DFT results

crystal; system; functional; remark; singlet energy relative to the triplet [kJ/mol]
gaseous RhCl2F; -; PBE0-D3(BJ)//ωB97X-D3(BJ); -; 32.2
gaseous MoCl3F; -; PBE0-D3(BJ)//ωB97X-D3(BJ); the singlet is spin-contaminated, so the true gap may be twice this; 36.0
gaseous Ni(acac)I; acac: acetylacetonate; PBE0-D3(BJ)//ωB97X-D3(BJ); the singlet is spin-contaminated, so the true gap may be twice this; 37.8
gaseous Rh(NH2)Cl2; -; ωB97M-V//ωB97X-D3(BJ); -; 20.6
gaseous Mo(SiCl2I)I3; -; PBE0-D3(BJ)//ωB97X-D3(BJ); the singlet is spin-contaminated, so the true gap may be twice this; 33.4